Calculated properties

compound  space group  case  measured  functional  remark  result
C13H16Ru  P212121  at 4 GPa  -  HISS  doubtful  hole mass (harmonic mean over directions) 5.603 m_e
MgHg2ZnTe4  P-4m2, no. 115  -  -  r2SCAN+rVV10+SOC  -  hole mass (harmonic mean over directions) 0.117 m_e
SiO2  P212121, no. 19  -  -  GLLB-SC  -  hole mass (harmonic mean over directions) 1.972 m_e
t-ZrO2  -  +0.75% shear deformation between [001] and [110]  -  GLLB-SC  doubtful  hole mass (harmonic mean over directions) 1.732 m_e
CH4N2O  P-421m, no. 113  pressure: 3 GPa  -  rVV10  -  hole mass (harmonic mean over directions) 4.343 m_e
CsAlAsH  P3m1, no. 156  under biaxial strain of +1.6% in the (0001) plane  -  r2SCAN meta-GGA  -  hole mass (harmonic mean over directions) 1.245 m_e; energy relative to the unstrained cell 3.481 meV/atom; mean in-plane stress, positive in tension 1.381 GPa
Ag2SiO3  P212121, no. 19  uniaxially strained by +1.6% along [010], zero transverse strain  -  DFT (PBEsol)  -  hole mass (harmonic mean over directions) 1.713 m_e; energy relative to the unstrained cell 0.837 meV/atom; uniaxial stress, positive in tension 1.662 GPa
PbSnTe2  P-1  -  Pb0.50Sn0.50Te (alloy): hole mass 0.385 m_e (4.5e+20 carriers per cm³, 77 K, electric susceptibility mass, p-type, infrared reflectivity)  r2SCAN+rVV10  -  hole mass (harmonic mean over directions) 0.131 m_e
MgBi2Te4  R-3m, no. 166  -  -  r2SCAN+rVV10  -  hole mass (harmonic mean over directions) 0.347 m_e
GaAl3P3As  Pm, no. 6  -  -  DFT (PBEsol)  -  hole mass (harmonic mean over directions) 0.280 m_e
double perovskite Sr2AlTaO6  -  under biaxial strain of +1% in the (110) plane  -  DFT (PBEsol)  doubtful  hole mass (harmonic mean over directions) 1.122 m_e
InAlN2  Pmc21  -  -  DFT (PBEsol)  -  hole mass (harmonic mean over directions) 0.489 m_e; shear modulus (Hill average) 79.70 GPa; Young's modulus (Hill average) 206.1 GPa; Poisson's ratio (Hill average) 0.293; Vickers hardness (empirical estimate) 12.04 GPa